Computed values

Calculations on Ti2Te3 (010) (C2/m, #12) (thickness t = 3.7 Å) with r2SCAN+SOC (remark: doubtful: it includes the strain energy of another functional's geometry) yield a surface energy of 0.41 J/m2.